Relaxed structures from a DFT study of atomic Cl adsorbed on Si-terminated tetragonal WSi2(112) precovered with 4.8 I per nm²

They can include metastable forms and reference structures, such as a clean host or a free molecule. Learned potentials proposed many of the starting structures, and made any amorphous part.

A slab (I6Si60W24), relaxed in rev-vdW-DF2 with the first 48 atoms held:
90
Lattice="12.8777 0 0 -3.2607 9.6582 0 0 0 25" pbc="T T F"
Si 3.079 3.092 6
Si 9.518 3.092 6
Si -0.154 6.311 6
Si 6.285 6.311 6
Si 3.051 9.531 6
Si 9.49 9.531 6
Si 5.51 2.3 6.67
Si 11.949 2.3 6.67
Si 2.276 5.519 6.67
Si 8.715 5.519 6.67
Si -0.957 8.739 6.67
Si 5.482 8.739 6.67
W 1.479 1.485 7.322
W 7.918 1.485 7.322
W 4.685 4.705 7.322
W 11.124 4.705 7.322
W 1.451 7.924 7.322
W 7.89 7.924 7.322
Si 3.887 0.671 7.973
Si 10.326 0.671 7.973
Si 0.654 3.89 7.973
Si 7.093 3.89 7.973
Si 3.86 7.109 7.973
Si 10.299 7.109 7.973
Si 3.085 3.098 8.643
Si 9.524 3.098 8.643
Si -0.148 6.317 8.643
Si 6.29 6.317 8.643
Si 3.057 9.537 8.643
Si 9.496 9.537 8.643
W 5.493 2.283 9.294
W 11.932 2.283 9.294
W 2.26 5.503 9.294
W 8.699 5.503 9.294
W -0.973 8.722 9.294
W 5.465 8.722 9.294
Si 1.462 1.468 9.946
Si 7.901 1.468 9.946
Si 4.668 4.688 9.946
Si 11.107 4.688 9.946
Si 1.435 7.907 9.946
Si 7.874 7.907 9.946
Si 3.893 0.676 10.616
Si 10.332 0.676 10.616
Si 0.66 3.896 10.616
Si 7.099 3.896 10.616
Si 3.866 7.115 10.616
Si 10.304 7.115 10.616
W 3.082 3.097 11.257
W 9.521 3.097 11.257
W -0.151 6.317 11.257
W 6.288 6.317 11.257
W 3.055 9.536 11.256
W 9.494 9.536 11.256
Si 5.509 2.302 11.88
Si 11.948 2.302 11.88
Si 2.276 5.521 11.88
Si 8.715 5.521 11.88
Si -0.958 8.741 11.88
Si 5.481 8.741 11.879
Si 1.455 1.462 12.796
Si 7.894 1.462 12.796
Si 4.66 4.682 12.794
Si 11.099 4.682 12.794
Si 1.428 7.902 12.792
Si 7.866 7.902 12.793
W 3.909 0.693 13.145
W 10.348 0.693 13.145
W 0.674 3.913 13.145
W 7.113 3.912 13.145
W 3.88 7.132 13.145
W 10.319 7.132 13.145
Si 3.045 3.059 13.875
Si 9.484 3.059 13.875
Si -0.188 6.279 13.876
Si 6.251 6.279 13.876
Si 3.018 9.498 13.875
Si 9.457 9.498 13.875
Si 5.556 2.35 14.492
Si 11.995 2.35 14.492
Si 2.323 5.569 14.491
Si 8.762 5.569 14.491
Si -0.907 8.785 14.492
Si 5.532 8.785 14.491
I 5.559 2.355 16.979
I 11.997 2.355 16.979
I 2.326 5.574 16.978
I 8.765 5.574 16.977
I -0.901 8.787 16.979
I 5.538 8.788 16.978

A slab (I6Si60W24), relaxed in rev-vdW-DF2 with the first 48 atoms held:
90
Lattice="12.8777 0 0 -3.2607 9.6582 0 0 0 25" pbc="T T F"
Si 3.079 3.092 6
Si 9.518 3.092 6
Si -0.154 6.311 6
Si 6.285 6.311 6
Si 3.051 9.531 6
Si 9.49 9.531 6
Si 5.51 2.3 6.67
Si 11.949 2.3 6.67
Si 2.276 5.519 6.67
Si 8.715 5.519 6.67
Si -0.957 8.739 6.67
Si 5.482 8.739 6.67
W 1.479 1.485 7.322
W 7.918 1.485 7.322
W 4.685 4.705 7.322
W 11.124 4.705 7.322
W 1.451 7.924 7.322
W 7.89 7.924 7.322
Si 3.887 0.671 7.973
Si 10.326 0.671 7.973
Si 0.654 3.89 7.973
Si 7.093 3.89 7.973
Si 3.86 7.109 7.973
Si 10.299 7.109 7.973
Si 3.085 3.098 8.643
Si 9.524 3.098 8.643
Si -0.148 6.317 8.643
Si 6.29 6.317 8.643
Si 3.057 9.537 8.643
Si 9.496 9.537 8.643
W 5.493 2.283 9.294
W 11.932 2.283 9.294
W 2.26 5.503 9.294
W 8.699 5.503 9.294
W -0.973 8.722 9.294
W 5.465 8.722 9.294
Si 1.462 1.468 9.946
Si 7.901 1.468 9.946
Si 4.668 4.688 9.946
Si 11.107 4.688 9.946
Si 1.435 7.907 9.946
Si 7.874 7.907 9.946
Si 3.893 0.676 10.616
Si 10.332 0.676 10.616
Si 0.66 3.896 10.616
Si 7.099 3.896 10.616
Si 3.866 7.115 10.616
Si 10.304 7.115 10.616
W 3.083 3.097 11.257
W 9.522 3.097 11.257
W -0.151 6.317 11.257
W 6.288 6.317 11.256
W 3.055 9.536 11.257
W 9.494 9.536 11.257
Si 5.509 2.301 11.879
Si 11.947 2.302 11.88
Si 2.275 5.522 11.879
Si 8.713 5.522 11.88
Si -0.957 8.739 11.879
Si 5.482 8.741 11.879
Si 1.456 1.464 12.792
Si 7.894 1.462 12.792
Si 4.661 4.683 12.791
Si 11.099 4.681 12.794
Si 1.427 7.901 12.796
Si 7.866 7.901 12.796
W 3.908 0.693 13.145
W 10.347 0.694 13.145
W 0.675 3.912 13.145
W 7.113 3.912 13.146
W 3.881 7.132 13.145
W 10.32 7.131 13.145
Si 3.049 3.059 13.875
Si 9.485 3.056 13.875
Si -0.186 6.276 13.876
Si 6.253 6.277 13.876
Si 3.021 9.497 13.874
Si 9.459 9.497 13.875
Si 5.567 2.338 14.491
Si 12.008 2.34 14.49
Si 2.34 5.553 14.492
Si 8.779 5.553 14.492
Si -0.901 8.779 14.492
Si 5.54 8.778 14.49
I 5.57 2.338 16.978
I 12.015 2.339 16.978
I 2.355 5.556 16.979
I 8.774 5.557 16.978
I -0.892 8.773 16.979
I 5.548 8.782 16.977

A slab (I6Si60W24), relaxed in rev-vdW-DF2 with the first 48 atoms held:
90
Lattice="12.8777 0 0 -3.2607 9.6582 0 0 0 25" pbc="T T F"
Si 3.079 3.092 6
Si 9.518 3.092 6
Si -0.154 6.311 6
Si 6.285 6.311 6
Si 3.051 9.531 6
Si 9.49 9.531 6
Si 5.51 2.3 6.67
Si 11.949 2.3 6.67
Si 2.276 5.519 6.67
Si 8.715 5.519 6.67
Si -0.957 8.739 6.67
Si 5.482 8.739 6.67
W 1.479 1.485 7.322
W 7.918 1.485 7.322
W 4.685 4.705 7.322
W 11.124 4.705 7.322
W 1.451 7.924 7.322
W 7.89 7.924 7.322
Si 3.887 0.671 7.973
Si 10.326 0.671 7.973
Si 0.654 3.89 7.973
Si 7.093 3.89 7.973
Si 3.86 7.109 7.973
Si 10.299 7.109 7.973
Si 3.085 3.098 8.643
Si 9.524 3.098 8.643
Si -0.148 6.317 8.643
Si 6.29 6.317 8.643
Si 3.057 9.537 8.643
Si 9.496 9.537 8.643
W 5.493 2.283 9.294
W 11.932 2.283 9.294
W 2.26 5.503 9.294
W 8.699 5.503 9.294
W -0.973 8.722 9.294
W 5.465 8.722 9.294
Si 1.462 1.468 9.946
Si 7.901 1.468 9.946
Si 4.668 4.688 9.946
Si 11.107 4.688 9.946
Si 1.435 7.907 9.946
Si 7.874 7.907 9.946
Si 3.893 0.676 10.616
Si 10.332 0.676 10.616
Si 0.66 3.896 10.616
Si 7.099 3.896 10.616
Si 3.866 7.115 10.616
Si 10.304 7.115 10.616
W 3.062 3.103 11.28
W 9.525 3.092 11.256
W -0.142 6.295 11.271
W 6.288 6.309 11.259
W 3.055 9.536 11.257
W 9.496 9.545 11.268
Si 11.931 2.323 11.847
Si 5.513 2.296 11.877
Si 2.263 5.522 11.88
Si 8.722 5.514 11.876
Si -0.956 8.743 11.88
Si 5.48 8.733 11.865
Si 1.477 1.456 12.772
Si 7.891 1.454 12.782
Si 4.687 4.684 12.754
Si 11.095 4.668 12.825
Si 1.45 7.896 12.785
Si 7.858 7.89 12.775
W 3.915 0.691 13.149
W 10.326 0.677 13.132
W 7.115 3.906 13.144
W 3.899 7.136 13.132
W 10.32 7.123 13.141
W 0.678 3.924 13.283
Si 3.111 3.035 13.884
Si 9.481 3.046 13.876
Si -0.168 6.296 13.866
Si 6.276 6.267 13.884
Si 9.502 9.403 13.884
Si 3.034 9.482 13.878
Si 12.101 2.022 14.287
Si 5.661 2.266 14.494
Si 2.624 5.437 14.481
Si 8.803 5.516 14.484
Si -0.714 8.642 14.504
Si 5.581 8.729 14.475
I 0.089 3.331 16.24
I 5.637 2.243 16.986
I 8.844 5.475 16.98
I 2.734 5.704 16.97
I -0.82 8.664 16.999
I 5.712 8.809 16.966

A slab (ClI6Si60W24), relaxed in rev-vdW-DF2 with the first 48 atoms held:
91
Lattice="12.8777 0 0 -3.2607 9.6582 0 0 0 25" pbc="T T F"
Si 3.079 3.092 6
Si 9.518 3.092 6
Si -0.154 6.311 6
Si 6.285 6.311 6
Si 3.051 9.531 6
Si 9.49 9.531 6
Si 5.51 2.3 6.67
Si 11.949 2.3 6.67
Si 2.276 5.519 6.67
Si 8.715 5.519 6.67
Si -0.957 8.739 6.67
Si 5.482 8.739 6.67
W 1.479 1.485 7.322
W 7.918 1.485 7.322
W 4.685 4.705 7.322
W 11.124 4.705 7.322
W 1.451 7.924 7.322
W 7.89 7.924 7.322
Si 3.887 0.671 7.973
Si 10.326 0.671 7.973
Si 0.654 3.89 7.973
Si 7.093 3.89 7.973
Si 3.86 7.109 7.973
Si 10.299 7.109 7.973
Si 3.085 3.098 8.643
Si 9.524 3.098 8.643
Si -0.148 6.317 8.643
Si 6.29 6.317 8.643
Si 3.057 9.537 8.643
Si 9.496 9.537 8.643
W 5.493 2.283 9.294
W 11.932 2.283 9.294
W 2.26 5.503 9.294
W 8.699 5.503 9.294
W -0.973 8.722 9.294
W 5.465 8.722 9.294
Si 1.462 1.468 9.946
Si 7.901 1.468 9.946
Si 4.668 4.688 9.946
Si 11.107 4.688 9.946
Si 1.435 7.907 9.946
Si 7.874 7.907 9.946
Si 3.893 0.676 10.616
Si 10.332 0.676 10.616
Si 0.66 3.896 10.616
Si 7.099 3.896 10.616
Si 3.866 7.115 10.616
Si 10.304 7.115 10.616
W 3.076 3.094 11.242
W 9.523 3.099 11.253
W -0.15 6.313 11.252
W 6.269 6.317 11.277
W 3.059 9.516 11.263
W 9.502 9.533 11.266
Si 5.474 2.304 11.906
Si 11.951 2.289 11.882
Si 8.729 5.519 11.877
Si 2.22 5.559 11.877
Si -0.949 8.739 11.895
Si 5.47 8.731 11.886
Si 1.489 1.489 12.671
Si 4.766 4.646 12.663
Si 7.911 1.458 12.771
Si 11.103 4.676 12.768
Si 1.42 7.883 12.818
Si 7.892 7.902 12.802
W 10.35 0.693 13.126
W 7.143 3.909 13.145
W 10.329 7.123 13.139
W 3.915 0.695 13.17
W 0.654 3.881 13.157
W 3.901 7.162 13.262
Si 3.047 9.501 13.846
Si 9.495 3.046 13.865
Si -0.18 6.203 13.901
Si 6.314 6.254 13.885
Si 9.492 9.505 13.877
Si 2.837 4.851 14.083
Si 5.824 2.165 14.506
Si 11.926 2.362 14.499
Si 2.762 2.545 14.501
Si 8.826 5.539 14.496
Si -0.756 8.603 14.5
Si 5.772 8.69 14.488
I 3.195 6.455 16.041
Cl 2.376 2.428 16.551
I 6.057 2.112 16.983
I 11.65 2.496 16.973
I 8.76 5.586 16.98
I -0.651 8.354 16.988
I 5.907 8.81 16.971

A slab (ClI6Si60W24), relaxed in rev-vdW-DF2 with the first 48 atoms held:
91
Lattice="12.8777 0 0 -3.2607 9.6582 0 0 0 25" pbc="T T F"
Si 3.079 3.092 6
Si 9.518 3.092 6
Si -0.154 6.311 6
Si 6.285 6.311 6
Si 3.051 9.531 6
Si 9.49 9.531 6
Si 5.51 2.3 6.67
Si 11.949 2.3 6.67
Si 2.276 5.519 6.67
Si 8.715 5.519 6.67
Si -0.957 8.739 6.67
Si 5.482 8.739 6.67
W 1.479 1.485 7.322
W 7.918 1.485 7.322
W 4.685 4.705 7.322
W 11.124 4.705 7.322
W 1.451 7.924 7.322
W 7.89 7.924 7.322
Si 3.887 0.671 7.973
Si 10.326 0.671 7.973
Si 0.654 3.89 7.973
Si 7.093 3.89 7.973
Si 3.86 7.109 7.973
Si 10.299 7.109 7.973
Si 3.085 3.098 8.643
Si 9.524 3.098 8.643
Si -0.148 6.317 8.643
Si 6.29 6.317 8.643
Si 3.057 9.537 8.643
Si 9.496 9.537 8.643
W 5.493 2.283 9.294
W 11.932 2.283 9.294
W 2.26 5.503 9.294
W 8.699 5.503 9.294
W -0.973 8.722 9.294
W 5.465 8.722 9.294
Si 1.462 1.468 9.946
Si 7.901 1.468 9.946
Si 4.668 4.688 9.946
Si 11.107 4.688 9.946
Si 1.435 7.907 9.946
Si 7.874 7.907 9.946
Si 3.893 0.676 10.616
Si 10.332 0.676 10.616
Si 0.66 3.896 10.616
Si 7.099 3.896 10.616
Si 3.866 7.115 10.616
Si 10.304 7.115 10.616
W 3.084 3.1 11.276
W 9.525 3.101 11.263
W -0.145 6.304 11.29
W 6.281 6.308 11.267
W 3.051 9.532 11.254
W 9.493 9.537 11.263
Si 5.513 2.292 11.885
Si 11.942 2.308 11.883
Si 8.718 5.511 11.879
Si -0.948 8.747 11.883
Si 5.473 8.746 11.875
Si 2.253 5.509 12.001
Si 4.733 4.667 12.606
Si 1.448 1.472 12.721
Si 7.895 1.448 12.774
Si 11.086 4.683 12.814
Si 1.479 7.938 12.773
Si 7.852 7.905 12.752
W 3.907 0.728 13.149
W 10.339 0.685 13.137
W 10.275 7.145 13.131
W 0.641 3.836 13.188
W 7.127 3.901 13.151
W 3.929 7.137 13.16
Si -0.306 6.571 13.829
Si 9.482 3.036 13.874
Si 3.031 3.062 13.893
Si 6.294 6.257 13.876
Si 3.052 9.458 13.88
Si 9.441 9.481 13.866
Si 5.767 2.156 14.505
Si 11.995 2.209 14.497
Si 8.781 5.56 14.495
Si 5.68 8.688 14.497
Si -1.055 8.998 14.514
Si 3.478 5.311 14.757
I 0.592 5.209 15.777
Cl 4.138 5.094 16.725
I 5.939 1.866 16.981
I 11.907 2.03 17
I 8.852 5.45 16.982
I 5.754 8.594 16.98
I -0.996 8.854 17.005

A slab (ClI6Si60W24), relaxed in rev-vdW-DF2 with the first 48 atoms held:
91
Lattice="12.8777 0 0 -3.2607 9.6582 0 0 0 25" pbc="T T F"
Si 3.079 3.092 6
Si 9.518 3.092 6
Si -0.154 6.311 6
Si 6.285 6.311 6
Si 3.051 9.531 6
Si 9.49 9.531 6
Si 5.51 2.3 6.67
Si 11.949 2.3 6.67
Si 2.276 5.519 6.67
Si 8.715 5.519 6.67
Si -0.957 8.739 6.67
Si 5.482 8.739 6.67
W 1.479 1.485 7.322
W 7.918 1.485 7.322
W 4.685 4.705 7.322
W 11.124 4.705 7.322
W 1.451 7.924 7.322
W 7.89 7.924 7.322
Si 3.887 0.671 7.973
Si 10.326 0.671 7.973
Si 0.654 3.89 7.973
Si 7.093 3.89 7.973
Si 3.86 7.109 7.973
Si 10.299 7.109 7.973
Si 3.085 3.098 8.643
Si 9.524 3.098 8.643
Si -0.148 6.317 8.643
Si 6.29 6.317 8.643
Si 3.057 9.537 8.643
Si 9.496 9.537 8.643
W 5.493 2.283 9.294
W 11.932 2.283 9.294
W 2.26 5.503 9.294
W 8.699 5.503 9.294
W -0.973 8.722 9.294
W 5.465 8.722 9.294
Si 1.462 1.468 9.946
Si 7.901 1.468 9.946
Si 4.668 4.688 9.946
Si 11.107 4.688 9.946
Si 1.435 7.907 9.946
Si 7.874 7.907 9.946
Si 3.893 0.676 10.616
Si 10.332 0.676 10.616
Si 0.66 3.896 10.616
Si 7.099 3.896 10.616
Si 3.866 7.115 10.616
Si 10.304 7.115 10.616
W -0.15 6.319 11.248
W 6.28 6.313 11.246
W 3.091 3.094 11.266
W 9.523 3.078 11.26
W 3.056 9.531 11.252
W 9.475 9.536 11.276
Si 5.518 2.301 11.897
Si 11.935 2.293 11.885
Si 2.281 5.507 11.877
Si 8.677 5.523 11.91
Si -0.944 8.741 11.877
Si 5.425 8.778 11.88
Si 4.697 4.707 12.673
Si 7.974 7.866 12.662
Si 7.885 1.444 12.815
Si 1.484 1.462 12.801
Si 11.114 4.674 12.766
Si 1.431 7.893 12.763
W 3.92 0.683 13.139
W 0.677 3.914 13.121
W 10.351 7.129 13.142
W 7.12 3.916 13.18
W 3.858 7.097 13.167
W 10.37 0.728 13.258
Si 9.513 3.056 13.842
Si 3.084 3.066 13.877
Si -0.18 6.26 13.85
Si 3.028 9.415 13.903
Si 9.526 9.467 13.884
Si 6.049 8.069 14.085
Si 5.731 2.142 14.502
Si -0.605 2.226 14.484
Si 9.068 5.367 14.508
Si 2.244 5.573 14.497
Si 5.955 5.764 14.534
Si -0.803 8.719 14.494
I 9.673 0.036 16.027
Cl 1.922 5.601 16.564
I 5.874 1.795 16.981
I -0.388 2.318 16.965
I 9.397 5.233 16.972
I 5.499 5.762 16.993
I -0.794 8.678 16.979

A slab (ClI6Si60W24), relaxed in rev-vdW-DF2 with the first 48 atoms held:
91
Lattice="12.8777 0 0 -3.2607 9.6582 0 0 0 25" pbc="T T F"
Si 3.079 3.092 6
Si 9.518 3.092 6
Si -0.154 6.311 6
Si 6.285 6.311 6
Si 3.051 9.531 6
Si 9.49 9.531 6
Si 5.51 2.3 6.67
Si 11.949 2.3 6.67
Si 2.276 5.519 6.67
Si 8.715 5.519 6.67
Si -0.957 8.739 6.67
Si 5.482 8.739 6.67
W 1.479 1.485 7.322
W 7.918 1.485 7.322
W 4.685 4.705 7.322
W 11.124 4.705 7.322
W 1.451 7.924 7.322
W 7.89 7.924 7.322
Si 3.887 0.671 7.973
Si 10.326 0.671 7.973
Si 0.654 3.89 7.973
Si 7.093 3.89 7.973
Si 3.86 7.109 7.973
Si 10.299 7.109 7.973
Si 3.085 3.098 8.643
Si 9.524 3.098 8.643
Si -0.148 6.317 8.643
Si 6.29 6.317 8.643
Si 3.057 9.537 8.643
Si 9.496 9.537 8.643
W 5.493 2.283 9.294
W 11.932 2.283 9.294
W 2.26 5.503 9.294
W 8.699 5.503 9.294
W -0.973 8.722 9.294
W 5.465 8.722 9.294
Si 1.462 1.468 9.946
Si 7.901 1.468 9.946
Si 4.668 4.688 9.946
Si 11.107 4.688 9.946
Si 1.435 7.907 9.946
Si 7.874 7.907 9.946
Si 3.893 0.676 10.616
Si 10.332 0.676 10.616
Si 0.66 3.896 10.616
Si 7.099 3.896 10.616
Si 3.866 7.115 10.616
Si 10.304 7.115 10.616
W 6.279 6.312 11.243
W 3.09 3.095 11.268
W 9.523 3.079 11.261
W -0.149 6.317 11.251
W 3.055 9.531 11.251
W 9.476 9.535 11.271
Si 5.516 2.304 11.895
Si 11.938 2.291 11.887
Si 2.277 5.506 11.888
Si 8.678 5.527 11.905
Si -0.939 8.74 11.875
Si 5.424 8.774 11.877
Si 4.695 4.709 12.674
Si 7.972 7.864 12.67
Si 7.885 1.448 12.802
Si 1.48 1.461 12.804
Si 11.114 4.675 12.764
Si 1.432 7.895 12.769
W 3.922 0.686 13.139
W 0.67 3.906 13.132
W 10.354 7.13 13.141
W 10.368 0.726 13.233
W 7.121 3.923 13.178
W 3.865 7.102 13.172
Si 9.511 3.051 13.843
Si 3.077 3.065 13.881
Si -0.176 6.263 13.864
Si 3.029 9.422 13.899
Si 9.523 9.476 13.875
Si 6.051 8.084 14.083
Si 5.749 2.144 14.501
Si -0.671 2.244 14.502
Si 9.077 5.366 14.502
Si 2.244 5.571 14.508
Si 5.971 5.781 14.522
Si -0.844 8.763 14.492
Cl 6.398 9.589 15.633
I 5.964 1.825 16.975
I -0.702 2.126 16.985
I 9.448 5.282 16.958
I 1.743 5.592 16.959
I 5.58 5.875 16.989
I -0.882 8.849 16.973

A slab (ClI6Si60W24), relaxed in rev-vdW-DF2 with the first 48 atoms held:
91
Lattice="12.8777 0 0 -3.2607 9.6582 0 0 0 25" pbc="T T F"
Si 3.079 3.092 6
Si 9.518 3.092 6
Si -0.154 6.311 6
Si 6.285 6.311 6
Si 3.051 9.531 6
Si 9.49 9.531 6
Si 5.51 2.3 6.67
Si 11.949 2.3 6.67
Si 2.276 5.519 6.67
Si 8.715 5.519 6.67
Si -0.957 8.739 6.67
Si 5.482 8.739 6.67
W 1.479 1.485 7.322
W 7.918 1.485 7.322
W 4.685 4.705 7.322
W 11.124 4.705 7.322
W 1.451 7.924 7.322
W 7.89 7.924 7.322
Si 3.887 0.671 7.973
Si 10.326 0.671 7.973
Si 0.654 3.89 7.973
Si 7.093 3.89 7.973
Si 3.86 7.109 7.973
Si 10.299 7.109 7.973
Si 3.085 3.098 8.643
Si 9.524 3.098 8.643
Si -0.148 6.317 8.643
Si 6.29 6.317 8.643
Si 3.057 9.537 8.643
Si 9.496 9.537 8.643
W 5.493 2.283 9.294
W 11.932 2.283 9.294
W 2.26 5.503 9.294
W 8.699 5.503 9.294
W -0.973 8.722 9.294
W 5.465 8.722 9.294
Si 1.462 1.468 9.946
Si 7.901 1.468 9.946
Si 4.668 4.688 9.946
Si 11.107 4.688 9.946
Si 1.435 7.907 9.946
Si 7.874 7.907 9.946
Si 3.893 0.676 10.616
Si 10.332 0.676 10.616
Si 0.66 3.896 10.616
Si 7.099 3.896 10.616
Si 3.866 7.115 10.616
Si 10.304 7.115 10.616
W 9.512 3.099 11.243
W -0.151 6.305 11.244
W 3.085 3.095 11.251
W 6.28 6.314 11.255
W 3.052 9.531 11.259
W 9.509 9.55 11.321
Si 5.509 2.302 11.881
Si 11.951 2.289 11.907
Si 2.272 5.523 11.883
Si 8.714 5.516 11.892
Si -0.969 8.741 11.91
Si 5.478 8.737 11.889
Si 1.506 1.511 12.656
Si 7.833 7.879 12.68
Si 7.894 1.454 12.775
Si 4.659 4.673 12.774
Si 11.071 4.686 12.763
Si 1.424 7.875 12.79
W 3.931 0.689 13.146
W 0.675 3.926 13.143
W 7.106 3.914 13.147
W 10.353 0.693 13.155
W 3.881 7.128 13.152
W 10.315 7.143 13.158
Si 3.026 3.005 13.873
Si 9.411 3.084 13.864
Si -0.189 6.214 13.868
Si 6.227 6.289 13.877
Si 3.022 9.481 13.877
Si 9.269 9.32 14.043
Si 5.598 2.321 14.5
Si 11.753 2.661 14.511
Si 2.495 5.417 14.501
Si 8.617 5.763 14.52
Si -0.584 8.551 14.517
Si 5.488 8.863 14.518
Cl 0.546 0.547 15.804
I 11.323 3.188 16.929
I -0.086 8.097 16.937
I 5.643 2.251 16.98
I 2.645 5.168 16.974
I 8.373 5.905 16.994
I 5.392 8.871 17.001

A slab (I6Si60W24), relaxed in rev-vdW-DF2 with the first 48 atoms held:
90
Lattice="12.8777 0 0 -3.2607 9.6582 0 0 0 25" pbc="T T F"
Si 3.079 3.092 6
Si 9.518 3.092 6
Si -0.154 6.311 6
Si 6.285 6.311 6
Si 3.051 9.531 6
Si 9.49 9.531 6
Si 5.51 2.3 6.67
Si 11.949 2.3 6.67
Si 2.276 5.519 6.67
Si 8.715 5.519 6.67
Si -0.957 8.739 6.67
Si 5.482 8.739 6.67
W 1.479 1.485 7.322
W 7.918 1.485 7.322
W 4.685 4.705 7.322
W 11.124 4.705 7.322
W 1.451 7.924 7.322
W 7.89 7.924 7.322
Si 3.887 0.671 7.973
Si 10.326 0.671 7.973
Si 0.654 3.89 7.973
Si 7.093 3.89 7.973
Si 3.86 7.109 7.973
Si 10.299 7.109 7.973
Si 3.085 3.098 8.643
Si 9.524 3.098 8.643
Si -0.148 6.317 8.643
Si 6.29 6.317 8.643
Si 3.057 9.537 8.643
Si 9.496 9.537 8.643
W 5.493 2.283 9.294
W 11.932 2.283 9.294
W 2.26 5.503 9.294
W 8.699 5.503 9.294
W -0.973 8.722 9.294
W 5.465 8.722 9.294
Si 1.462 1.468 9.946
Si 7.901 1.468 9.946
Si 4.668 4.688 9.946
Si 11.107 4.688 9.946
Si 1.435 7.907 9.946
Si 7.874 7.907 9.946
Si 3.893 0.676 10.616
Si 10.332 0.676 10.616
Si 0.66 3.896 10.616
Si 7.099 3.896 10.616
Si 3.866 7.115 10.616
Si 10.304 7.115 10.616
W -0.147 6.299 11.249
W 3.069 3.102 11.266
W 9.529 3.096 11.262
W 6.283 6.311 11.258
W 3.057 9.528 11.258
W 9.495 9.545 11.263
Si 5.513 2.288 11.875
Si 11.95 2.306 11.888
Si 2.241 5.53 11.91
Si 8.717 5.517 11.872
Si -0.954 8.745 11.872
Si 5.478 8.735 11.873
Si 4.717 4.691 12.654
Si 7.896 1.448 12.77
Si 1.458 1.459 12.817
Si 11.091 4.681 12.831
Si 1.441 7.891 12.798
Si 7.857 7.889 12.796
W 3.915 0.687 13.14
W 10.334 0.678 13.135
W 7.112 3.906 13.144
W 10.308 7.135 13.133
W 3.907 7.141 13.16
W 0.67 3.927 13.312
Si 3.114 3.001 13.849
Si -0.207 6.321 13.834
Si 9.471 3.046 13.875
Si 6.272 6.255 13.882
Si 3.037 9.475 13.876
Si 9.465 9.471 13.872
Si 2.732 5.325 14.399
Si 5.72 2.207 14.49
Si 11.926 2.206 14.502
Si 8.789 5.538 14.475
Si -0.845 8.734 14.489
Si 5.611 8.712 14.493
I 1.156 4.546 16.32
I 11.651 1.915 16.987
I 5.652 2.285 16.981
I 8.865 5.54 16.964
I 5.464 8.539 16.982
I -0.837 8.739 16.982
